Simulation summary

The band of the N-H stretch of weakly hydrogen-bonded NH bonded to two Hf and Si (one mode per cell) at the reacting site after the step N-H* + SiMe3(NMe2) → N-SiMe3* + HNMe2 on monoclinic HfO2(001) after amination, bearing bridging NH2 at 3.8 nm⁻² and bridging OH at 3.8 nm⁻² (1.1 nm² cell) was studied in DFT (PBEsol) (remark: not checked against measurements; the product may have lower forms), where its infrared intensity (per cell, field normal to the surface) equals 4.0 km/mol.
The band of the Si-F stretch of F bonded to Si (4 modes per cell) on a-SiO2 surface at a coverage of 4.1 F atoms per nm² (1.5 nm² cell) was studied in DFT (PBEsol) (remark: not checked against measurements; one small patch, and a learned potential made the glass), where its infrared intensity (per cell, field normal to the surface) equals 170 km/mol.
The band of the rock of NH2 bonded to Si (mixed with the bend of NH bonded to two Si; the lower in wavenumber of 2 such; one mode per cell) at the reacting site before the step N-MoF5* + NH3 → N-MoF4(NH2)* + HF (earlier: MoF6 binds at N-H and loses F as HF; one surface proton had also moved) on β-Si3N4(0001) with 6.0 NH2 and 6.0 NH per nm² (1.5 nm² cell) was studied in DFT (PBEsol) (remark: not checked against measurements; rough, from few k-points), where its infrared intensity (per cell, summed over both in-plane directions) equals 150 km/mol.
Within rev-vdW-DF2, the band of the antisymmetric deformation of GeH3 bonded to Ge (2 modes per cell) at the reacting site after the step Ge2H6(g) → Ge2H5* + H* (at two bonded surface atoms (bare Si and bare Si)) on otherwise H-covered Si(110) (1.3 nm² cell) (remark: not checked against measurements; the product may have lower forms) is found to have an infrared intensity (per cell, field normal to the surface) of 22 km/mol.
The band of the bend of OH bonded to Ga and In (one mode per cell) at the reacting site before the step O-H* + O-Si(SiCl3)Cl2* → (O)2Si(SiCl3)Cl* + HCl (earlier: Si2Cl6 binds at O-H and loses Cl as HCl; SiCl3 = trichlorosilyl) on amorphous InGaZnO4 surface carrying 6.9 × 10¹⁴ OH/cm² (1.2 nm² cell) was studied in DFT (PBEsol) (remark: not checked against measurements; one small patch, and a learned potential made the glass; rough, from few k-points), where its infrared intensity (per cell, summed over both in-plane directions) equals 240 km/mol.